| Crystal | Symmetry | System | Method | Electronic density of states near the Fermi level (within about 0.4 eV) [states/eV per atom] |
|---|---|---|---|---|
| HfPtSe3Te | P3m1 | Zr substituting for Hf, 1 in 4 | DFT (PBE) | 0.223 |